## Gd2RhPd3Sn2 (space group R3m)
DFT-PBE results
bulk modulus: 112 GPa

## TlLaZrS6 (space group Pmmm)
r2SCAN+rVV10 results
calculated band gap: 0.7 eV

## Y2Pt5Au (space group Pbam)
DFT (r2SCAN) results
energy given off on taking up N2: 1.42 eV per molecule
mass that the first step takes up as N2: 0.7 %

## Ba2Lu2O4Te (space group P2_1/c)
DFT-PBE results
energy of formation: -2.9 eV per atom